{"compound": "Ag3IrBr2F6", "space_group": "No. 12", "method": "r2SCAN meta-GGA", "volume [Å³ per atom]": 17.8}
{"compound": "In2NpBr4Cl2", "space_group": "C2/m", "method": "r2SCAN+rVV10", "volume [Å³ per atom]": 32.4}
{"compound": "TaNb2Sb", "space_group": "P42/mmc", "method": "r2SCAN meta-GGA", "volume [Å³ per atom]": 18.4}
{"compound": "CaBiUO2", "space_group": "No. 107", "method": "r2SCAN meta-GGA", "volume [Å³ per atom]": 20.7}